At the r²SCAN level, an In atom (bonded to 6 O and 1 H; to 6 O without the defect; 2.23 Å from the defect) at interstitial H (charge -1; as H on metal; nearest metals Zn at 1.9 Å, In at 2.0 Å, In at 2.2 Å, Zn at 3.2 Å and Ga at 3.3 Å) in a-InGaZnO (In:Ga:Zn = 5:1:6) (remark: such values missed their lab check, which had only other elements; a learned potential made the glass; usually not the lowest form at this charge) shows a quadrupole coupling C_Q of ¹¹⁵In of -303 MHz and a field-gradient asymmetry η of 0.77.
According to r²SCAN, an In atom (with a share of the trapped electrons; neighbours O at 2.12, 2.16, 2.25, 2.25 and 2.26 Å; nearest metal In at 2.82 Å; 2.38 Å from the defect) at an O vacancy holding one H (charge -1; as H on metal; the missing O was bonded to 3 In and 1 Zn; nearest metals Zn at 1.7 Å, In at 2.1 Å, In at 2.4 Å, In at 2.5 Å and In at 3.5 Å) in a-InGaZnO (In:Ga:Zn = 3:1:2) (remark: such values missed their lab check, which had only other elements; a learned potential made the glass; it may ionize in a larger cell; metals trap two of the electrons, and in HSE06 such forms are almost never as stable as charge +1) has a quadrupole coupling C_Q of ¹¹⁵In of 173 MHz and a field-gradient asymmetry η of 0.74.
According to LAK on r2SCAN geometries, an In atom (bonded to 5 O at 2.04 to 2.18 Å) in non-crystalline In<sub>2</sub>O<sub>3</sub> (non-defective cell, melt-quench realization 2) (remark: such values missed their lab check, which had only other elements; a learned potential made the glass) has a quadrupole coupling C_Q of ¹¹⁵In of 262 MHz.
At the LAK on r2SCAN geometries level, an In atom (bonded to 4 O; to 5 O without the defect; 3.89 Å from the defect) at an O vacancy holding one H (charge -1; as H on metal; the missing O was bonded to 1 In and 2 Ga; nearest metals In at 1.5 Å, Ga at 1.7 Å, Ga at 2.7 Å, Ga at 3.5 Å and In at 3.7 Å) in amorphous In-Ga-O with In:Ga = 1:1 (remark: such values missed their lab check, which had only other elements; a learned potential made the glass; metals trap two of the electrons, and in HSE06 such forms are almost never as stable as charge +1) shows a quadrupole coupling C_Q of ¹¹⁵In of 266 MHz.
At the r2SCAN with semicore states level, an In atom (bonded to 6 O at 2.09 to 2.22 Å) in amorphous InGaZnO4 (cooled at 3 K/ps) (defect-free, quenched sample 8) (remark: such values missed their lab check, which had only other elements; a learned potential made the glass) shows a quadrupole coupling C_Q of ¹¹⁵In of -167 MHz.
According to LAK on r2SCAN geometries, an In atom (with a share of the trapped electrons; neighbours O at 2.22, 2.22, 2.35 and 2.43 Å; nearest metal Zn at 2.69 Å; 1.93 Å from the defect) at an O vacancy holding one H (charge -1; as H on metal; the missing O was bonded to 1 In and 3 Zn; nearest metals In at 1.9 Å, Zn at 1.9 Å, Zn at 2.3 Å, Zn at 2.4 Å and Zn at 3.6 Å) in amorphous In-Zn-O with In:Zn = 1:2 (remark: such values missed their lab check, which had only other elements; a learned potential made the glass; it may ionize in a larger cell; metals trap two of the electrons, and in HSE06 such forms are almost never as stable as charge +1) has a quadrupole coupling C_Q of ¹¹⁵In of -294 MHz and a field-gradient asymmetry η of 0.74.
According to r²SCAN, an In atom (bonded to 6 O; 3.25 Å from the defect) at interstitial H (charge -1; as H on metal; nearest metals Zn at 1.6 Å, In at 1.9 Å, In at 2.4 Å, In at 3.1 Å and In at 3.2 Å) in a-InGaZnO (In:Ga:Zn = 4:2:3) (remark: such values missed their lab check, which had only other elements; a learned potential made the glass; usually not the lowest form at this charge; includes a lasting rearrangement of the glass) has a quadrupole coupling C_Q of ¹¹⁵In of -76 MHz and a field-gradient asymmetry η of 0.89.
At the LAK on r2SCAN geometries level, an In atom (bonded to 5 O; 3.73 Å from the defect) at interstitial H (charge -1; as a hydroxyl; nearest metals In at 2.6 Å, In at 2.7 Å, Ga at 2.9 Å, Ga at 3.0 Å and Ga at 3.2 Å) in amorphous In-Ga oxide (In:Ga = 1:2) (remark: such values missed their lab check, which had only other elements; a learned potential made the glass; metals trap two of the electrons, and in HSE06 such forms are almost never as stable as charge +1; includes a lasting rearrangement of the glass) shows a quadrupole coupling C_Q of ¹¹⁵In of -160 MHz.
At the LAK on r2SCAN geometries level, an In atom (with a share of the trapped electrons; neighbours O at 2.07, 2.11 and 2.13 Å; nearest metal In at 3.17 Å; 3.86 Å from the defect) at an O vacancy holding one H (charge -1; as H on metal; the missing O was bonded to 3 In; nearest metals In at 2.1 Å, In at 2.1 Å, In at 3.1 Å, In at 3.6 Å and Ga at 3.7 Å) in a-InGaZnO (In:Ga:Zn = 10:1:1) (remark: such values missed their lab check, which had only other elements; a learned potential made the glass; it may ionize in a larger cell; metals trap two of the electrons, and in HSE06 such forms are almost never as stable as charge +1; includes a lasting rearrangement of the glass) shows a quadrupole coupling C_Q of ¹¹⁵In of 171 MHz and a field-gradient asymmetry η of 0.57.
At the r²SCAN level, an In atom (bonded to 6 O at 2.13 to 2.20 Å) in amorphous In-Zn-O with In:Zn = 5:1 (non-defective cell, melt-quench realization 2) (remark: such values missed their lab check, which had only other elements; a learned potential made the glass) shows a quadrupole coupling C_Q of ¹¹⁵In of -99 MHz and a field-gradient asymmetry η of 0.28.
At the r²SCAN level, an In atom (bonded to 6 O at 2.08 to 2.26 Å) in a-InGaZnO (In:Ga:Zn = 2:2:1) (non-defective cell, melt-quench realization 5) (remark: such values missed their lab check, which had only other elements; a learned potential made the glass) shows a quadrupole coupling C_Q of ¹¹⁵In of 162 MHz and a field-gradient asymmetry η of 0.57.
According to r²SCAN, an In atom (bonded to 4 O at 2.05 to 2.12 Å) in a-InGaZnO (In:Ga:Zn = 2:1:1) (non-defective cell, melt-quench realization 5) (remark: such values missed their lab check, which had only other elements; a learned potential made the glass) has a quadrupole coupling C_Q of ¹¹⁵In of -317 MHz and a field-gradient asymmetry η of 0.82.
At the LAK on r2SCAN geometries level, an In atom (with a share of the trapped electrons; neighbours O at 2.11, 2.20, 2.20, 2.22 and 2.49 Å; nearest metal In at 2.84 Å; 2.12 Å from the defect) at an O vacancy (charge 0; the missing O was bonded to 3 In and 1 Ga; nearest metals In at 2.0 Å, In at 2.1 Å, In at 2.3 Å, Ga at 2.6 Å and In at 3.5 Å) in a-InGaZnO (In:Ga:Zn = 5:1:3) (remark: such values missed their lab check, which had only other elements; a learned potential made the glass; it may ionize in a larger cell; the sign means little, as η is near 1) shows a quadrupole coupling C_Q of ¹¹⁵In of -198 MHz and a field-gradient asymmetry η of 0.91.
According to r²SCAN, an In atom (with a share of the trapped electrons; neighbours O at 2.08, 2.12 and 2.22 Å; nearest metal In at 2.79 Å; 1.71 Å from the defect) at an O vacancy (charge 0; the missing O was bonded to 3 In and 1 Ga; nearest metals In at 1.7 Å, In at 2.0 Å, Ga at 2.2 Å, In at 2.7 Å and Ga at 3.3 Å) in amorphous In-Ga-O with In:Ga = 2:1 (remark: such values missed their lab check, which had only other elements; a learned potential made the glass; includes a lasting rearrangement of the glass; the sign means little, as η is near 1) has a quadrupole coupling C_Q of ¹¹⁵In of 296 MHz and a field-gradient asymmetry η of 0.86.
According to LAK on r2SCAN geometries, an In atom (bonded to 6 O; 2.21 Å from the defect) at an O vacancy (charge +2; the missing O was bonded to 4 In and 1 Ga; nearest metals Ga at 2.2 Å, In at 2.2 Å, In at 2.4 Å, In at 2.5 Å and In at 2.6 Å) in amorphous In-Ga-O with In:Ga = 3:1 (remark: such values missed their lab check, which had only other elements; a learned potential made the glass; includes a lasting rearrangement of the glass) has a quadrupole coupling C_Q of ¹¹⁵In of -225 MHz.
According to LAK on r2SCAN geometries, an In atom (bonded to 5 O; 3.94 Å from the defect) at interstitial H (charge +1; as a hydroxyl; nearest metals Ga at 2.5 Å, Zn at 2.6 Å, In at 2.7 Å, In at 2.9 Å and In at 3.1 Å) in a-InGaZnO (In:Ga:Zn = 3:1:1) (remark: such values missed their lab check, which had only other elements; a learned potential made the glass) has a quadrupole coupling C_Q of ¹¹⁵In of 151 MHz.
According to r²SCAN, an In atom (bonded to 5 O; to 6 O without the defect; 2.12 Å from the defect) at an O vacancy (charge 0; the missing O was bonded to 1 In, 1 Ga and 2 Zn; nearest metals Zn at 1.6 Å, Zn at 1.7 Å, In at 2.1 Å, Ga at 2.9 Å and Ga at 3.7 Å) in a-InGaZnO (In:Ga:Zn = 1:1:2) (remark: such values missed their lab check, which had only other elements; a learned potential made the glass; includes a lasting rearrangement of the glass) has a quadrupole coupling C_Q of ¹¹⁵In of -333 MHz and a field-gradient asymmetry η of 0.61.
According to HSE06 on r2SCAN geometries, an In atom (bonded to 5 O; 3.59 Å from the defect) at an O vacancy holding two H (charge +2; as one H on metal and a hydroxyl; the missing O was bonded to 4 In; nearest metals In at 2.1 Å, In at 2.2 Å, In at 2.3 Å, In at 2.7 Å and In at 3.6 Å) in a-InGaZnO (In:Ga:Zn = 4:1:1) (remark: such values missed their lab check, which had only other elements; a learned potential made the glass; includes a lasting rearrangement of the glass) has a quadrupole coupling C_Q of ¹¹⁵In of 213 MHz.
According to LAK on r2SCAN geometries, an In atom (bonded to 6 O; 2.84 Å from the defect) at interstitial H (charge -1; as a hydroxyl; nearest metals Zn at 2.3 Å, In at 2.5 Å, Zn at 2.5 Å, In at 2.6 Å and Ga at 2.7 Å) in a-InGaZnO (In:Ga:Zn = 2:1:2) (remark: such values missed their lab check, which had only other elements; a learned potential made the glass; it may ionize in a larger cell; metals trap two of the electrons, and in HSE06 such forms are almost never as stable as charge +1; includes a lasting rearrangement of the glass) has a quadrupole coupling C_Q of ¹¹⁵In of 151 MHz.
According to r²SCAN, an In atom (bonded to 4 O and 1 H; to 6 O without the defect; 2.02 Å from the defect) at an O vacancy holding one H (charge -1; as H on metal; the missing O was bonded to 3 In; nearest metals In at 2.0 Å, In at 2.0 Å, In at 2.2 Å, In at 3.3 Å and In at 3.8 Å) in amorphous In-Zn oxide (In:Zn = 2:1) (remark: such values missed their lab check, which had only other elements; a learned potential made the glass; the structure isn't a minimum in HSE06; it may ionize in a larger cell; metals trap two of the electrons, and in HSE06 such forms are almost never as stable as charge +1; includes a lasting rearrangement of the glass) has a quadrupole coupling C_Q of ¹¹⁵In of -154 MHz and a field-gradient asymmetry η of 0.81.